| Crystal | Space group | System | Method | Remark | Result | experimental value |
|---|---|---|---|---|---|---|
| indium monoantimonide | - | external pressure of 1 GPa | hybrid DFT (HSE06) | - | calculated band-gap energy 0.44 eV | InSb (ZnS type, F-43m) at ambient pressure: band gap = 0.17 eV (298 K) |
| ZrCoZn | Cmcm | - | hybrid DFT (HSE06) | - | lowest Γ-point phonon frequency excluding acoustic modes (imaginary reported as negative) 128.5 cm⁻¹ | - |
| La4Ga4SeS | C2/m | - | DFT (PBEsol) | without LO-TO splitting | ω_max(Γ) 247 cm⁻¹ | - |
| LiIrS2 | P-3m1 | - | DFT (PBEsol) | doubtful | effective mass of electrons 0.41 m0 | - |
| Hf2NbTiN4 | Pmm2 | - | DFT (PBEsol) | - | N(E) within ~0.2 eV of EF 0.351 states/eV per atom; Hill shear modulus 165.3 GPa; Young's modulus (Voigt–Reuss–Hill average) 416.8 GPa; Poisson's ratio (Hill) 0.261; polycrystalline longitudinal elastic wave velocity vl 6.900 km s⁻¹; aggregate shear-wave velocity VS 3.926 km s⁻¹ | - |
| Rb2TaSCl5 | I4mm | - | DFT (r2SCAN) | - | cell parameter a 7.040 Å; lattice parameter c 10.44 Å; ρ 3.604 g cm⁻³; average nearest-neighbour interatomic distance 2.630 Å | - |
| SrCu2Si2 | I4/mmm | - | DFT (PBEsol) | - | room-temperature resistivity 9.6 μΩ cm | - |
| B7NP6 | I-4m2 | - | PET-MAD-S 1.6 (machine-learned potential) | - | V/N 10.9 A^3/atom | - |
| TaIr2B4 | Immm | - | SCAN+rVV10 | - | calculated band-gap energy 0.00 eV | - |
| TaIr5 | C2/m | - | DFT (PBEsol) | - | θD^el 419.8 K | - |
| Hf5W | P4/mmm | - | DFT (r2SCAN) | - | calculated band-gap energy 0.00 eV | - |
| CsGaSe2 | C2 | - | DFT-LDA | doubtful | ΔEf -1.01 eV/atom | - |